Calculated properties

We ran GFN1-xTB (tight binding) on Si$_6$Ge$_5$C (P1) and found that its excess enthalpy over a mechanical mixture of Imm2 SiGe and Imm2 SiC is 49.50 meV/atom.